Calculated properties

[hybrid DFT (HSE06)] Ca2BaBr6 [P-31m]: theoretical electronic band gap = 5.90 eV
[PET-OMat-S (machine-learned potential)] LaScGa2 [P4/mmm]: formation energy per atom = -0.58 eV per atom